DFT results

formula	symmetry	case	theory	remark	result
BaCaMg	I4mm	-1% equibiaxial strain in (110)	PET-OMat-S (machine-learned potential)	without LO-TO splitting	highest zone-center phonon 176 cm-1
PdAlTe4	C2/m	-1.6% biaxial strain in the (001) plane	HSE06	-	computed band gap 0.00 eV
Al4N3P	Cm	-	PET-MAD-S 1.6+D3(BJ) (machine-learned potential)	-	formation energy -1.20 eV/atom
SrLiAuGeS2Se2	P1	-	SevenNet-l3i5 (machine-learned potential)	-	bulk modulus 25 GPa
Al4As4BSb	Imm2	-	HSE12	-	computed smallest direct gap 1.394 eV
AgFrO2	Cmcm	-	PBEsol+U	-	elastic Debye temperature 149.7 K
Nb2RuTi2	R-3m	-	r2SCAN	-	formation energy -0.23 eV/atom
AlLaSe2	Pmn2_1	-	PBEsol	-	computed smallest direct gap 1.238 eV
Zn3Ir	I4/mmm	-	HSE06	-	density of states within about 0.2 eV of the Fermi level 0.253 states/eV per atom; mean Fermi velocity 7.968 10⁵ m/s
CTi3Zn	Pm-3m	-	r2SCAN	-	lowest optical phonon at the zone centre (negative if imaginary) 163.4 cm⁻¹
B3N2As	P3m1	at 6 GPa	HISS	-	density of states within about 0.2 eV of the Fermi level 0.043 states/eV per atom
As3CsMgZn3	Pmm2	-	r2SCAN	without LO-TO splitting	highest zone-center phonon 312 cm-1
CGe2Si2Zr	Imm2	+1.5% equibiaxial strain in (100)	PBEsol	without LO-TO splitting	highest zone-center phonon 813 cm-1
CsZn4BiAs2	P4/mmm	at 1 GPa	r2SCAN	without LO-TO splitting	highest zone-center phonon 218 cm-1
Cs3Na3P2	R-3m	-	PBEsol	-	volume 37.0 Å³/atom
Hg4Mg2Se5Te	P3m1	-	PBEsol	-	bulk modulus 47 GPa
AlLiS2	P-3m1	-	PBEsol	-	bulk modulus 66 GPa
Au2CuPt3	P-3m1	-1.5% [1-100] uniaxial strain	HSEsol	-	density of states within about 0.2 eV of the Fermi level 0.334 states/eV per atom; energy relative to the unstrained cell 2.864 meV/atom; uniaxial stress, positive in tension -4.054 GPa
AsLaZr	P4/nmm	-	PBEsol	-	lowest optical phonon at the zone centre (negative if imaginary) 83.61 cm⁻¹; resistivity from phonons at 300 K (in the basal plane) 37.05 μΩ cm; resistivity from phonons at 300 K (along c) 82.68 μΩ cm; electron-phonon coupling constant λ 0.236; electrons' mean free path at 300 K 6.452 nm
BeCdSeTe3Zn2	Pm	P = 8 GPa	r2SCAN	-	lowest optical phonon at the zone centre (negative if imaginary) 23.02 cm⁻¹; mean electronic relative permittivity 7.301; long-wavelength refractive index (mean over directions) 2.702
Mg2Zn3S4Te	R3m	+1.5% biaxial strain in the (0001) plane	PBEsol	-	energy relative to the unstrained cell 3.484 meV/atom; mean in-plane stress, positive in tension 1.642 GPa
AlCo2NiPtSi	I2_12_12_1	-1.5% equibiaxial strain in (100)	r2SCAN	-	computed band gap 0.00 eV
As4Ga5InNP	Pmm2	-	HSE06	-	computed band gap 0.55 eV
CuTa	P4/nmm	-	r2SCAN	-	volume 15.0 Å³/atom
CrIn3Ni2O6	C2/m	-	HSE06	-	formation energy -1.21 eV/atom
ordered Rb0.5K0.5O	C2/c	+1.5% [001] uniaxial strain	r2SCAN	-	energy relative to the unstrained cell 0.428 meV/atom; uniaxial stress, positive in tension 0.455 GPa
Al2O6Sr3	I4/mmm	-	PBEsol	-	hole mass (harmonic mean over directions) 1.054 m_e; shear modulus (Hill average) 73.70 GPa; Young's modulus (Hill average) 186.1 GPa; elastic constant C11 206.2 GPa; elastic constant C12 139.9 GPa
HfRhNiZn	I-4m2	-	PBEsol	-	resistivity times mean free path, ρλ (mean over directions) 13.32 10⁻¹⁶ Ω m²; resistivity times mean free path, ρλ (in the basal plane) 39.44 10⁻¹⁶ Ω m²; resistivity times mean free path, ρλ (along c) 5.729 10⁻¹⁶ Ω m²; Poisson's ratio (Hill average) 0.347; longitudinal speed of sound in a polycrystal 4.771 km/s; transverse speed of sound in a polycrystal 2.309 km/s
Ba2SrIn2As2P2	Cm	-	PET-MAD-S 1.6 (machine-learned potential)	-	formation energy -1.04 eV/atom
Cd4HgSTe4	R3m	-	PBEsol	-	shear modulus (Hill average) 14.12 GPa; Young's modulus (Hill average) 38.24 GPa; elastic constant C11 65.96 GPa; elastic constant C12 33.81 GPa; elastic constant C13 30.28 GPa; elastic constant C33 71.92 GPa
O8Pt3	R-3	-	SevenNet-l3i5 (machine-learned potential)	-	lowest optical phonon at the zone centre (negative if imaginary) 124.8 cm⁻¹
Cu4MnSe4	I-42m	P = 8 GPa	r2SCAN	-	lowest optical phonon at the zone centre (negative if imaginary) 57.70 cm⁻¹